Computed values

The reaction Hf(NMe2)4 → HfC8H24N4(H)* (in which the surface's O-H bond parts, with what it took from the surface in brackets; Hf(NMe2)4 = tetrakis(dimethylamido)hafnium) at a full inhibitor layer of benzenethiol (bound by PhSH + OH* → C6H5S* + H2O; 4.2 per nm²) on OH-terminated amorphous HfO₂ (6.7 OH nm⁻²) (simulation cell cross-section 1.19 nm²) was studied in ωB97M-V//r2SCAN+rVV10 (remark: not checked against measurements; a product has no bond to the surface, and might desorb; one patch of a glass that a learned potential made; other bonds change too), where its reaction energy (from the separated reactants to the adsorbed products) equals -0.26 eV.
The reaction O-H* + O-Hf(NMe2)3* → (O)2Hf(NMe2)2* + HNMe2 (later ligand exchange; following O-H* + Hf(NMe2)4 → O-Hf(NMe2)3* + HNMe2; the grafted Hf is bonded to one O and two OH of the surface) on hydroxylated hexagonal La₂O₃(0001) surface with 10.0 OH/nm² (periodic surface cell, 1.20 nm²) was studied in RPBE//r2SCAN+rVV10 (remark: not checked against measurements), where its reaction energy (to the separated products) equals -0.93 eV, its reaction energy (to the adsorbed products, before desorption) equals -0.63 eV and its desorption energy of the gaseous product equals -0.30 eV.
Within RPBE//rev-vdW-DF2, CCC* → C2* + C* on Mo(110) (remark: not checked against measurements) is found to have a reaction energy (each species adsorbed separately) of -0.69 eV.
Within optB88-vdW//r2SCAN+rVV10, the reaction C2H5O* → C2H5* + O* at a full inhibitor layer of ethanol (bound by EtOH → C2H5O* + ½ H2; 6.7 per nm²) on clean (110) surface of tungsten (simulation cell cross-section 1.48 nm²) (remark: r2SCAN+rVV10 missed its lab check on layers' densities and losses; the products may lie far above their lowest places) is found to have a reaction energy (to the adsorbed products) of -1.13 eV.
the reaction CHOH* → CH* + OH* on N/Ti-terminated TiN(100) was studied in RPBE//rev-vdW-DF2 (remark: not checked against measurements), where its reaction energy (each species adsorbed separately) equals -0.72 eV.
the reaction Ru(chd)* + O* → Ru* + cyclo[CH(O)CH2CH2CHCHCH]* on Ru(10-11) (chd: 1,3-cyclohexadiene) was studied in optB88-vdW//rev-vdW-DF2 (remark: this method puts whole depositions too far uphill), where its reaction energy (each species adsorbed separately) equals 0.82 eV.
Within rev-vdW-DF2 on r2SCAN+rVV10 geometries, the reaction Si-H + HBr → Si-Br + H2 of one molecule with one Si-H bond in a-SiN:H ([H] = 20 at.%, cell composition Si₄₄N₆₂H₂₆) (single representative site, d(Si–H) = 1.48 Å, attacked Si coordination: 2 H + 2 N, leaving H coordination: 1 Si) (remark: the same calculation in r2SCAN+rVV10 missed its lab check on reaction energies; the glass is a bond-switching model) is found to have a reaction energy (from the free gas and the empty glass, with the by-product removed to the gas, negative if favourable) of -0.15 eV.
Within optB88-vdW//rev-vdW-DF2, the decomposition of adsorbed Al(acac)(CH₃CH(CH₂)CH₃)2 to adsorbed Al(CH₃CH(CH₂)CH₃)2 and adsorbed acetylacetonate on the Al/Ni-terminated (110) surface of NiAl (acac: acetylacetonate) (remark: this method puts whole depositions too far uphill) is found to have a reaction energy (each species adsorbed separately) of 0.33 eV.
Within optB88-vdW//rev-vdW-DF2, CH₃CH₂CH₂CH₂* → CH₃CH₂CH₂CH* + H* on Ir(111) (remark: not checked against measurements) is found to have a reaction energy (each species adsorbed separately) of -0.08 eV.
Within ωB97M-V//r2SCAN+rVV10, the reaction [CHO2]* + MoO2Cl2 → Cl* + [CHO2]MoO2Cl at a full inhibitor layer of HCOOH (bound by HCOOH + NH2* → CHO2* + NH3; 4.3 per nm²), less one molecule per cell, on a-Si₃N₄ surface bearing 4.3 NH₂ groups and 4.3 NH groups per nm² (simulation cell cross-section 1.16 nm²) (remark: not checked against measurements; its edge-sharing tetrahedra may be unusually reactive; one patch of a glass that a learned potential made; the slab has a lower form) is found to have a reaction energy (from the separated reactants to the adsorbed products) of -0.13 eV.
Within ωB97M-V//r2SCAN+rVV10, the reaction Hf-O-H* + TiCl4 → Hf-O-TiCl3* + HCl (next cycle's ligand exchange; following O-H* + HfCl4 → O-HfCl3* + HCl and then O-HfCl3* + H2O → O-HfCl2(OH)* + HCl and then O-HfCl2(OH)* + H2O → O-HfCl(OH)2* + HCl and then O-HfCl(OH)2* + H2O → O-Hf(OH)3* + HCl; the grafted Hf is bonded to one O and one OH of the surface) on α-cristobalite SiO₂(101) with 4.9 Q3 silanols (single Si-OH) per nm² (periodic surface cell, 1.63 nm²) (remark: not checked against measurements) is found to have a reaction energy (from the separated reactants to the separated products, at the best site found) of -0.55 eV.
Within RPBE//rev-vdW-DF2, the reaction cyclo[CCH2CH2CHCHCHCH2CH]* + O* → cyclo[CCCH2CH2CHCHCHCH2]* + OH* on Rh(211) (remark: not checked against measurements) is found to have a reaction energy (each species adsorbed separately) of -0.47 eV.